Computed values

formula & space group & theory & result \\
\hline
RhSe$_2$ & Pnnm, orthorhombic & r2SCAN meta-GGA & nearest-neighbour bond length d(Rh–Se) 2.49 Å \\
TaFeB & Pmma, orthorhombic & r2SCAN meta-GGA & minimum B–B interatomic distance 1.88 Å; nearest-neighbour bond length d(Fe–B) 2.15 Å; nearest-neighbour bond length d(Ta–B) 2.39 Å \\
Ca$_4$Nb$_2$O$_9$ & P$\bar{1}$, triclinic & r2SCAN meta-GGA & nearest-neighbour bond length d(Nb–O) 1.88 Å; nearest-neighbour bond length d(Ca–O) 2.26 Å \\
Li$_2$AgNiCl$_6$ & P1, triclinic & r²SCAN+U & nearest-neighbour bond length d(Ni–Cl) 2.34 Å; nearest-neighbour bond length d(Li–Cl) 2.41 Å; nearest-neighbour bond length d(Ag–Cl) 2.47 Å \\
KPH$_4$ & Cmcm, orthorhombic & r2SCAN meta-GGA & minimum H–H interatomic distance 0.75 Å; nearest-neighbour bond length d(P–H) 1.43 Å; nearest-neighbour bond length d(K–H) 2.86 Å \\
Ti4Mo2C3Sb3 & C2/c & r2SCAN meta-GGA & nearest-neighbour bond length d(Mo–C) 2.11 Å; nearest-neighbour bond length d(Ti–C) 2.14 Å; nearest-neighbour bond length d(Ti–Sb) 2.83 Å \\
Ba$_2$La$_2$Ge$_4$O$_{13}$ & C2/c, monoclinic & r2SCAN meta-GGA & nearest-neighbour bond length d(Ge–O) 1.72 Å; nearest-neighbour bond length d(La–O) 2.39 Å; nearest-neighbour bond length d(Ba–O) 2.74 Å \\
Ni2PuO6 & Pnnm & r²SCAN+U & nearest-neighbour bond length d(Pu–O) 1.93 Å; nearest-neighbour bond length d(Ni–O) 1.97 Å \\
C$_8$H$_{24}$Ge$_4$MnN$_2$S$_{10}$ & I$\bar{4}$, tetragonal & r²SCAN+rVV10 & nearest-neighbour bond length d(H–C) 1.09 Å; nearest-neighbour bond length d(N–C) 1.49 Å; nearest-neighbour bond length d(Ge–S) 2.16 Å; nearest-neighbour bond length d(Mn–S) 2.42 Å \\
RbMnHP$_3$O$_{10}$ & C2/c, monoclinic & r²SCAN+U & nearest-neighbour bond length d(H–O) 1.19 Å; nearest-neighbour bond length d(P–O) 1.49 Å; nearest-neighbour bond length d(Mn–O) 1.92 Å; nearest-neighbour bond length d(Rb–O) 2.94 Å \\
Sc$_{14}$HfIn & P4/mmm, tetragonal & r2SCAN meta-GGA & nearest-neighbour bond length d(Sc–Hf) 3.19 Å; minimum Sc–Sc interatomic distance 3.19 Å; nearest-neighbour bond length d(Sc–In) 3.25 Å \\
Y$_4$GaCBi & Cmcm, orthorhombic & r2SCAN meta-GGA & nearest-neighbour bond length d(Y–C) 2.39 Å; nearest-neighbour bond length d(Y–Ga) 3.11 Å; nearest-neighbour bond length d(Y–Bi) 3.14 Å \\
Ta$_2$MnFe$_3$ & P6$_3$/mmc, hexagonal & r2SCAN meta-GGA & minimum Fe–Fe interatomic distance 2.37 Å; nearest-neighbour bond length d(Mn–Fe) 2.45 Å; nearest-neighbour bond length d(Ta–Fe) 2.84 Å \\
Tl3NpS3 & P21/m & r²SCAN+rVV10 & nearest-neighbour bond length d(Np–S) 2.75 Å; nearest-neighbour bond length d(Tl–S) 2.93 Å \\
olivine-type LiCdPO$_4$ & - & r2SCAN meta-GGA & nearest-neighbour bond length d(P–O) 1.52 Å; nearest-neighbour bond length d(Li–O) 2.10 Å; nearest-neighbour bond length d(Cd–O) 2.23 Å \\
Ba$_2$AsTe$_4$ & P2$_1$/m, monoclinic & r²SCAN+rVV10 & nearest-neighbour bond length d(As–Te) 2.59 Å; nearest-neighbour bond length d(Ba–As) 3.43 Å; nearest-neighbour bond length d(Ba–Te) 3.47 Å \\
NaOsO2F2 & P21/c & r2SCAN meta-GGA & nearest-neighbour bond length d(Os–O) 1.87 Å; nearest-neighbour bond length d(Os–F) 1.99 Å; nearest-neighbour bond length d(Na–F) 2.19 Å \\
KLu(C$_2$O$_4$)$_2$·4H$_2$O & I4$_1$/a, tetragonal & r²SCAN+rVV10 & nearest-neighbour bond length d(H–O) 0.97 Å; nearest-neighbour bond length d(C–O) 1.25 Å; nearest-neighbour bond length d(Lu–O) 2.29 Å; nearest-neighbour bond length d(K–O) 2.74 Å \\
In2Zr3OF12 & R-3m & r2SCAN meta-GGA & nearest-neighbour bond length d(Zr–F) 2.01 Å; nearest-neighbour bond length d(Zr–O) 2.07 Å; nearest-neighbour bond length d(In–F) 2.63 Å \\
Pb$_4$RhSb$_3$O$_{13}$ & R3m, rhombohedral & r2SCAN meta-GGA & nearest-neighbour bond length d(Sb–O) 1.96 Å; nearest-neighbour bond length d(Rh–O) 2.04 Å; nearest-neighbour bond length d(Pb–O) 2.26 Å \\
MnGe(SO4)3 & R3c & r²SCAN+U & nearest-neighbour bond length d(S–O) 1.44 Å; nearest-neighbour bond length d(Ge–O) 1.88 Å; nearest-neighbour bond length d(Mn–O) 2.14 Å \\
Mg$_4$Pd$_2$Sn$_3$ & C2/m, monoclinic & r2SCAN meta-GGA & nearest-neighbour bond length d(Mg–Pd) 2.76 Å; nearest-neighbour bond length d(Pd–Sn) 2.77 Å \\
MnTi5(PO4)6 & P1 & r²SCAN+U & nearest-neighbour bond length d(P–O) 1.49 Å; nearest-neighbour bond length d(Ti–O) 1.86 Å; nearest-neighbour bond length d(Mn–O) 2.03 Å \\
BaNi$_5$P$_2$ & Immm, orthorhombic & r2SCAN meta-GGA & nearest-neighbour bond length d(Ni–P) 2.19 Å; nearest-neighbour bond length d(Ba–Ni) 3.23 Å \\
ordered Mg$_{0.5}$Cd$_{0.5}$S & P4/mmm, tetragonal & r2SCAN meta-GGA & nearest-neighbour bond length d(Cd–S) 2.67 Å; nearest-neighbour bond length d(Mg–S) 2.67 Å \\
KCaScCl$_6$ & P$\bar{3}$1c, trigonal & r²SCAN+rVV10 & nearest-neighbour bond length d(Sc–Cl) 2.50 Å; nearest-neighbour bond length d(Ca–Cl) 2.72 Å; nearest-neighbour bond length d(K–Cl) 3.09 Å \\
KAcSnSe$_3$ & P2$_1$/m, monoclinic & r²SCAN+rVV10 & nearest-neighbour bond length d(Sn–Se) 2.65 Å; nearest-neighbour bond length d(Ac–Se) 3.06 Å; nearest-neighbour bond length d(K–Se) 3.32 Å \\
Zr$_2$RhIr$_3$Si$_4$ & P$\bar{4}$m2, tetragonal & r2SCAN meta-GGA & nearest-neighbour bond length d(Ir–Si) 2.30 Å; nearest-neighbour bond length d(Rh–Si) 2.39 Å; nearest-neighbour bond length d(Zr–Ir) 3.06 Å \\
Rh$_5$Ga$_2$Sb & Pbam, orthorhombic & r2SCAN meta-GGA & nearest-neighbour bond length d(Rh–Ga) 2.47 Å; nearest-neighbour bond length d(Rh–Sb) 2.53 Å \\
Tl$_2$PuF$_6$ & P4$_2$/mnm, tetragonal & r2SCAN meta-GGA & nearest-neighbour bond length d(Pu–F) 2.16 Å; nearest-neighbour bond length d(Tl–F) 2.68 Å \\
RaNp(PO$_4$)$_2$ & C2/c, monoclinic & r2SCAN meta-GGA & nearest-neighbour bond length d(P–O) 1.53 Å; nearest-neighbour bond length d(Np–O) 2.30 Å; nearest-neighbour bond length d(Ra–O) 2.81 Å \\
KGa(SeO$_3$)$_2$ & Pnma, orthorhombic & r2SCAN meta-GGA & nearest-neighbour bond length d(Se–O) 1.70 Å; nearest-neighbour bond length d(Ga–O) 1.96 Å; nearest-neighbour bond length d(K–O) 2.83 Å \\